Simulation summary

With r²SCAN+rVV10, we obtain for Hf(NO3)4 adsorbed on a full inhibitor layer of butanethiol (bound by BuSH → C4H9S* + ½ H2; 5.7 per nm²), less one molecule per cell, on bare Ru(0001) (1.57 nm² cell) (remark: not checked against measurements; the adsorbed precursor is ionized, so this holds only at about one per cell) an energy of molecular adsorption, with negative values meaning bound of -1.04 eV.

With r²SCAN+rVV10, we obtain for AlCl3 adsorbed on a full inhibitor layer of aniline (bound by aniline → C6H6N* + ½ H2; 2.0 per nm²), less one molecule per cell, on clean W(110) (1.48 nm² cell) (remark: not checked against measurements) an energy of molecular adsorption, with negative values meaning bound of -3.09 eV.

Calculations on H2O adsorbed on a full inhibitor layer of hexanethiol (bound by HexSH + OH* → C6H13S* + H2O; 4.2 per nm²) on amorphous HfO2 with 6.7 OH/nm² (1.19 nm² cell) with r²SCAN+rVV10 (remark: this method missed its lab check on layers' densities and losses; one patch of a glass that a learned potential made) yield an energy of molecular adsorption, with negative values meaning bound of -0.76 eV.

Calculations on (diethylamino)trimethylsilane adsorbed on clean Mo(110) (1.12 nm² cell) with RPBE//r²SCAN+rVV10 (remark: not checked against measurements) yield an energy of molecular adsorption, with negative values meaning bound of 0.94 eV.

Calculations on bis(ethylcyclopentadienyl)ruthenium adsorbed on a full inhibitor layer of dichlorodimethylsilane (bound by SiMe2Cl2 + H* → SiC2H6Cl* + HCl; 2.8 per nm²), less one molecule per cell, on amorphous SiO2 with 4.1 OH/nm² (1.45 nm² cell) with optB88-vdW//r²SCAN+rVV10 (remark: not checked against measurements; one patch of a glass that a learned potential made; the slab has a lower form) yield an energy of molecular adsorption, with negative values meaning bound of -1.15 eV.

Calculations on Co(CO)3(NO) adsorbed on clean Cu(111) (0.88 nm² cell) with RPBE//r²SCAN+rVV10 (remark: not checked against measurements) yield an energy of molecular adsorption, with negative values meaning bound of 1.15 eV.

With optB88-vdW//r²SCAN+rVV10, we obtain for bis(ethylcyclopentadienyl)ruthenium adsorbed on a full inhibitor layer of aniline (bound by aniline + OH* → C6H6N* + H2O; 3.6 per nm²) on model of the native oxide film on cobalt, wurtzite CoO(0001) with bridging OH at a surface density of 5.7 nm⁻² (1.40 nm² cell) (remark: not checked against measurements; this method nearly closes the oxide's gap) an energy of molecular adsorption, with negative values meaning bound of -0.96 eV.

With HSE06-D3(BJ)//r²SCAN+rVV10, we obtain for tetrakis(dimethylamido)hafnium adsorbed on 4H-SiC(0001), with one H on each top Si atom (0.98 nm² cell) (remark: not checked against measurements; on the hexagonally stacked one of this polytype's two terraces) an energy of molecular adsorption, with negative values meaning bound of -0.80 eV.

With r²SCAN+rVV10, we obtain for bis(cyclopentadienyl)ruthenium adsorbed on a full inhibitor layer of acetylacetone (enol) (bound by Hacac → C5H7O2* + ½ H2; 3.4 per nm²), less one molecule per cell, on pristine (100) surface of TiN (1.78 nm² cell) (remark: not checked against measurements) an energy of molecular adsorption, with negative values meaning bound of -0.56 eV.

With HSE06-D3(BJ)//r²SCAN+rVV10, we obtain for (cyclopentadienyl)tris(dimethylamido)hafnium adsorbed on a full inhibitor layer of methanesulfonic acid (bound by MeSO3H + NH2* → CH3SO3* + NH3; 3.4 per nm²) on amorphous Si3N4 with 4.3×10¹⁴ cm⁻² NH2 and 4.3×10¹⁴ cm⁻² NH (1.16 nm² cell) (remark: not checked against measurements; one patch of a glass that a learned potential made; the slab has a lower form) an energy of molecular adsorption, with negative values meaning bound of -0.87 eV.

Calculations on MoCl5 adsorbed on a full inhibitor layer of acetic acid (bound by AcOH + OH* → C2H3O2* + H2O; 4.1 per nm²), less one molecule per cell, on amorphous TiO2 with 4.1 OH/nm² (1.46 nm² cell) with HSE06-D3(BJ)//r²SCAN+rVV10 (remark: not checked against measurements; one patch of a glass that a learned potential made) yield an energy of molecular adsorption, with negative values meaning bound of -1.38 eV.

With rev-vdW-DF2//r²SCAN+rVV10, we obtain for benzaldehyde adsorbed on amorphous Al2O3 with 7.2 OH/nm² (1.11 nm² cell) (remark: not checked against measurements; one patch of a glass that a learned potential made; the slab has a lower form) an energy of molecular adsorption, with negative values meaning bound of -1.08 eV.

With RPBE//r²SCAN+rVV10, we obtain for tetrakis(ethylmethylamido)hafnium adsorbed on bare TiSi2 (C54) (001) (1.57 nm² cell) (remark: not checked against measurements; includes a rearrangement of the surface; the slab has a lower form) an energy of molecular adsorption, with negative values meaning bound of 0.09 eV.

Calculations on bis(2,4-dimethylpentadienyl)ruthenium adsorbed on Cu2O(100) with a bridging OH density of 5.6 nm⁻², as a model of the native oxide on Cu (1.43 nm² cell) with rev-vdW-DF2//r²SCAN+rVV10 (remark: not checked against measurements) yield an energy of molecular adsorption, with negative values meaning bound of -0.75 eV.

With HSE06-D3(BJ)//r²SCAN+rVV10, we obtain for methylsilane adsorbed on 2×1-reconstructed Si(100) with both atoms of each dimer terminated by one H apiece (1.18 nm² cell) (remark: not checked against measurements) an energy of molecular adsorption, with negative values meaning bound of -0.36 eV.

Calculations on tricarbonyl(trimethylenemethane)ruthenium adsorbed on a full inhibitor layer of acetic acid (bound by AcOH + OH* → C2H3O2* + H2O; 4.5 per nm²) on hydroxylated monoclinic ZrO2(-111), with 4.5 bridging OH per nm² (1.33 nm² cell) with HSE06-D3(BJ)//r²SCAN+rVV10 (remark: not checked against measurements) yield an energy of molecular adsorption, with negative values meaning bound of -0.77 eV.

With optB88-vdW//r²SCAN+rVV10, we obtain for tricarbonyl(cycloheptatriene)molybdenum adsorbed on AlN(0001) with θ(NH2) = 0.75 and θ(NH3) = 0.25 per top-layer Al atom (1.00 nm² cell) (remark: not checked against measurements; the polar slab has an unscreened field) an energy of molecular adsorption, with negative values meaning bound of -0.82 eV.

Calculations on tricarbonyl(trimethylenemethane)ruthenium adsorbed on a full inhibitor layer of butanethiol (bound by BuSH + OH* → C4H9S* + H2O; 5.2 per nm²) on amorphous InGaZnO4 with 6.9 OH per nm² (1.16 nm² cell) with r²SCAN+rVV10 (remark: not checked against measurements; one patch of a glass that a learned potential made; the slab has a lower form) yield an energy of molecular adsorption, with negative values meaning bound of -0.54 eV.